Computed values

Y4Rh3Pt9 (space group Pm-3m) / r2SCAN / K0: 179 GPa
Ba3Si4Te (space group Pnma) / r2SCAN / mean atomic volume: 34 Å³ per atom
Ca3 Se4 Sn1 (space group Cmmm), (021) surface / r2SCAN / VBM depth below vacuum: 4.5 eV
CaWO4 (calcium wolframate) (space group P2/c) / r2SCAN / magnetic moment: 0.0 μB per atom